DFT results

At the HSE06 level, the V_Pt^{×} defect (site 1 of 2) in In4Pd5Pt4 (P-1, #2) (cell size N_atoms = 26) shows a DOS within ~0.4 eV of EF of 0.327 states/eV per atom.

At the r2SCAN level, the Pb_Sb defect (4-fold site) in Pd2BaSb2 (P4/nmm, #129) (sublattice concentration 1/12) shows a substitution energy of 0.42 eV.

According to HSE06, V4MgS8 (0 0 1) (F-43m, #216) (9.7 Å slab) has a net magnetic moment μ of 0.46 μB per atom.

According to DD-r2SCANH, Ta2GeO6 (Cc, #9) has a calculated largest Eg near the Fermi energy of 3.847 eV and a calculated E_LUMO − E_HOMO of 3.847 eV.

At the r2SCAN level, Cu2GdSi2 (1 0 0) (I4/mmm, #139) (5.9 Å slab) shows a workfunction of 4.35 eV.

According to r2SCAN+SOC, the C_i^{×} defect in BiSn2Pt9 (P4/mmm, #123) (cell size N_atoms = 24) has a DOS within ~0.4 eV of EF of 0.471 states/eV per atom.

At the PET-OMat-S (machine-learned potential) level, NbW2TiO8 (Cmm2, #35) (remark: doubtful: it relaxed to a cell whose proportions differ from the given one's by over 8%; without LO-TO splitting) shows a highest optical phonon frequency at Γ of 688 1/cm.

At the SevenNet-l3i5 (machine-learned potential) level, the Ni_Ag defect in AgBaSb (P63/mmc, #194) (sublattice concentration 1/8) shows a substitution energy of 0.55 eV.

At the PET-MAD-S 1.6 (machine-learned potential) level, GaInPd2 (P4/mmm, #123) shows a bulk elastic modulus of 123 GPa.

According to HSE06, CaAg2Ga2 (P4/nmm) (remark: doubtful: it includes the strain energy of another functional's geometry) has a ΔEf of -0.25 eV atom⁻¹.

According to PBEsol, the Pb_Ni defect in L12 AlNi3 (8.33% Pb doping) (remark: doubtful: the average over energy may be far from the value at the Fermi level itself, and can even change the other way) has a DOS within ~0.4 eV of EF of 0.669 states/eV per atom.

At the r2SCAN level, Re substituting for Ni in Ni3C (R-3c) (1 in 24) shows a substitution energy of 0.76 eV.

According to HISS, the (11-20) surface of HgZn3S4 (P3m1) (5.8 Å film) has a calculated VBM–CBM gap of 3.52 eV.

According to optB86b-vdW, the Nb_Al defect (11-fold site) in Al3Cu2 (P-3m1, #164) (sublattice concentration 1/18) has a DOS within ~0.4 eV of EF of 0.315 states/eV per atom.

According to PBEsol, Ba3SiS2O3 (R3m, #160) has an energy at which optical absorption first reaches 10 per micrometre of 3.365 eV, a reflectivity at 589 nm of 15.00 %, a n(589 nm) of 2.264, a k at 589 nm of 0.000, a n(193 nm) of 2.389 and a k at 193 nm of 1.355.

At the PBEsol+D3(BJ) level, LiRbBr2 (1 0 0) (Immm, #71) (10.7 Å slab) shows a CBM depth below vacuum of 1.99 eV.